Simulation summary

With DFT (r2SCAN), we obtain for Ti_Y (site 2 of 2) in CaY2ZrO6 (No. 146) (1/8 substitution) a lattice constant a of 5.687 Å, a lattice parameter c of 14.75 Å, an average nearest-neighbor distance at the 6-coordinate dopant site of 2.121 Å and a relative change in mean atomic volume of -2.020 %. Calculations on a (001) film of NbGaF6 (about 13 Å thick (on the ordered crystal's own axes)) with DFT-PBEsol yield a lattice constant a of 6.346 Å, a mean nearest-neighbor separation of 1.970 Å and a height difference Δz between the highest and lowest atoms of 12.53 Å.